When an ordered monolayer of the amine C6H7N (R-NH2 → RNH2*, R = phenyl) on bare wurtzite ZnO(10-10) (2.39 molecules per nm², 2 per cell) is calculated with r2SCAN+rVV10 on rev-vdW-DF2 geometries (remark: this kind of calculation missed its lab check; such changes were mostly too negative), the change in work function on coating (the step in the vacuum level, with no band bending) is -1.56 eV. When an ordered monolayer of the phosphonic acid C11H26NO3P (R-PO(OH)2 → RPO3H* + ½ H2, R = 11-aminoundecyl) on bare Ni(111) (4.81 molecules per nm², 1 per cell) is calculated with BEEF-vdW on rev-vdW-DF2 geometries (remark: this kind of calculation missed its lab check; such changes were mostly too negative), the change in work function on coating is -1.67 eV. We ran r2SCAN+rVV10 on rev-vdW-DF2 geometries on an ordered monolayer of the phosphonic acid C4H11O3P (R-PO(OH)2 → RPO3* + H2, R = butyl) on pristine Ta(110) (5.21 molecules per nm², 2 per cell) (remark: this kind of calculation missed its lab check; such changes were mostly too negative) and found that its change in work function on coating is -3.14 eV. When an ordered monolayer of the amine C6H7N (R-NH2 → RNH2*, R = phenyl) on bare tetragonal SrTiO3(001), SrO-ended (4.95 molecules per nm², 3 per cell) is calculated with r2SCAN+rVV10 on rev-vdW-DF2 geometries (remark: this kind of calculation missed its lab check; such changes were mostly too negative; protons moved, so the layer isn't quite the equation's product), the change in work function on coating (the step in the vacuum level, with no band bending) is 1.74 eV.